Simulation summary

We ran TM on a (10-10)-oriented film of NO2Zr8 (about 12 Å thick (on the ordered crystal's own axes), with Se for the outermost O) and found that its mean density of states in a window of roughly ±0.2 eV centred on E_F is 0.944 states/eV per atom. When Al5NiRu4(110) surface (P4/mmm) (8.4 Å film) is calculated with HSE06 hybrid DFT, the mean density of states in a window of roughly ±0.2 eV centred on E_F is 0.451 states/eV per atom. When MgAu4CuAl2 (R-3m) is calculated with vdW-DF3-opt1, the mean density of states in a window of roughly ±0.2 eV centred on E_F is 0.274 states/eV per atom. We ran DFT (PBEsol) on Al2Co3Mg(110) surface (P4/mmm) (8.1 Å film) and found that its mean density of states in a window of roughly ±0.2 eV centred on E_F is 1.135 states/eV per atom, its degree of spin polarisation around E_F is -61.10 % and its maximum site-projected spin moment is 0.863 μB. When InSbSn2(110) surface (I-42d) (9.3 Å film) is calculated with mBEEF, the mean density of states in a window of roughly ±0.2 eV centred on E_F is 0.194 states/eV per atom. We ran HSE06 hybrid DFT on the (001) surface of Sc5ZrRu6 (Immm) (13.5 Å film) and found that its mean density of states in a window of roughly ±0.2 eV centred on E_F is 0.364 states/eV per atom. When the (110) surface of PuBi (plutonium monobismuthide) (Fm-3m) (11.1 Å film) is calculated with PBEsol+SOC (remark: not the ground state), the mean density of states in a window of roughly ±0.2 eV centred on E_F is 3.866 states/eV per atom, the maximum site-projected spin moment is 4.977 μB and the highest atom-resolved orbital moment m_L in absolute value is 2.949 μB. We ran DFT (PBEsol) on Ge3MoNb4(101) surface (I4/mcm) (9.0 Å film) and found that its mean density of states in a window of roughly ±0.2 eV centred on E_F is 0.561 states/eV per atom. When SnV7(100) surface (I4/mmm) (10.6 Å film) is calculated with r2SCAN meta-GGA, the mean density of states in a window of roughly ±0.2 eV centred on E_F is 1.290 states/eV per atom. When the (10-10) surface of PdNiCu2 (R-3m) (6.7 Å film) is calculated with HSE06 hybrid DFT, the mean density of states in a window of roughly ±0.2 eV centred on E_F is 0.263 states/eV per atom, the degree of spin polarisation around E_F is -5.40 % and the maximum site-projected spin moment is 0.982 μB. When B2FeNi(010) surface (P21/m) (7.5 Å film) is calculated with DFT (PBEsol), the mean density of states in a window of roughly ±0.2 eV centred on E_F is 0.514 states/eV per atom, the degree of spin polarisation around E_F is -7.57 % and the maximum site-projected spin moment is 1.157 μB. When a (101)-oriented film of Bi2LaPd (about 8 Å thick (on the ordered crystal's own axes)) is calculated with r2SCAN meta-GGA, the mean density of states in a window of roughly ±0.2 eV centred on E_F is 0.642 states/eV per atom. We ran HSE06 hybrid DFT on anti-ThCr2Si2-type BiGd2O2(100) surface (5.8 Å film) and found that its mean density of states in a window of roughly ±0.2 eV centred on E_F is 0.159 states/eV per atom and its maximum site-projected spin moment is 6.937 μB. When the (101) surface of RhGa4 (P-421c) (7.9 Å film) is calculated with HSE06 hybrid DFT (remark: doubtful), the mean density of states in a window of roughly ±0.2 eV centred on E_F is 0.188 states/eV per atom. We ran r2SCAN meta-GGA on NNi2Sn2Sr2(010) surface (C2/m) (4.2 Å film) and found that its mean density of states in a window of roughly ±0.2 eV centred on E_F is 0.653 states/eV per atom. We ran r2SCAN meta-GGA on the (110) surface of Ta8Zn (I4/mmm) (13.6 Å film) and found that its mean density of states in a window of roughly ±0.2 eV centred on E_F is 0.935 states/eV per atom. We ran BEEF-vdW on Rh2W(001) surface (I41/amd) (11.5 Å film) and found that its mean density of states in a window of roughly ±0.2 eV centred on E_F is 0.904 states/eV per atom. We ran HSE06 hybrid DFT on AgBaZn2(11-20) surface (R-3m) (4.5 Å film) and found that its mean density of states in a window of roughly ±0.2 eV centred on E_F is 0.587 states/eV per atom. When a (010)-oriented film of CrIrNi (about 8 Å thick (on the ordered crystal's own axes), with W for the outermost Cr) is calculated with DFT (PBEsol), the mean density of states in a window of roughly ±0.2 eV centred on E_F is 0.759 states/eV per atom. We ran SOGGA on Sc6Ga2N (Fm-3m) and found that its mean density of states in a window of roughly ±0.2 eV centred on E_F is 0.860 states/eV per atom. We ran MS-B86bl on the (0001) surface of Mn3N2 (R-3c) (6.8 Å film) and found that its mean density of states in a window of roughly ±0.2 eV centred on E_F is 0.699 states/eV per atom, its degree of spin polarisation around E_F is -25.41 % and its maximum site-projected spin moment is 3.260 μB. We ran r2SCAN meta-GGA on the (10-10) surface of PdAuSb2 (P-3m1) (7.4 Å film) and found that its mean density of states in a window of roughly ±0.2 eV centred on E_F is 0.479 states/eV per atom. When FeNi6Pt2 (C2/m) is calculated with r2SCAN+rVV10, the mean density of states in a window of roughly ±0.2 eV centred on E_F is 0.879 states/eV per atom, the degree of spin polarisation around E_F is -65.04 % and the maximum site-projected spin moment is 3.204 μB. When C2OTi6(001) surface (P42/mnm) (13.7 Å film) is calculated with HSE06 hybrid DFT, the mean density of states in a window of roughly ±0.2 eV centred on E_F is 0.447 states/eV per atom.